Within r2SCAN+rVV10, the band of the Si-O stretch of OH bonded to Si (one mode per cell) at the reacting site after the step O-H* + Ru(EtCp)(dmpd) → O-Ru(EtCp)* + Hdmpd (dmpd = 2,4-dimethylpentadienyl) on α-cristobalite SiO2(101) with 4.9 single silanols per nm² (1.6 nm² cell) (remark: the product may have lower forms) is found to have a mean bond distance of the stretching bonds of 1.627 angstrom and a k_∥ (Cartesian, interatomic, along the bond) of 26.3 eV/Å².